Calculated properties

| crystal | system | functional | remark | result |
|---|---|---|---|---|
| baddeleyite-type hafnium(IV) oxide | substitutional As impurity at the O site (As(O)), charge 0, spin 1/2, on the O site with 3 Hf at a mean 2.08 Å, about C1 symmetry, nucleus: As with 4 Hf at 2.46 to 2.79 Å and 3 O at 2.59 to 2.79 Å, part of the defect and with the most spin | DFT-HSE06 | this charge is never the stable one | ⁷⁵As nuclear quadrupole coupling constant 272 MHz; asymmetry parameter of the electric-field-gradient (EFG) tensor 0.47; net unpaired spin inside the atomic Voronoi polyhedron 0.573 electrons; PAW-sphere s spin population of the atom 0.007 electrons; integrated p spin density inside the atomic PAW sphere 0.333 electrons; d-orbital spin population in the atom's PAW sphere 0.004 electrons |
| pair of neutral V and Re atoms in vacuum | in the lowest electronic state located | scalar-relativistic r²SCAN | - | highest occupied molecular orbital (HOMO) energy at r = 1.3 Å -3.82 eV; highest occupied molecular orbital (HOMO) energy at r = 1.4 Å -3.99 eV; highest occupied molecular orbital (HOMO) energy at r = 1.5 Å -4.23 eV; highest occupied molecular orbital (HOMO) energy at r = 1.6 Å -4.50 eV; highest occupied molecular orbital (HOMO) energy at r = 1.8 Å -4.06 eV |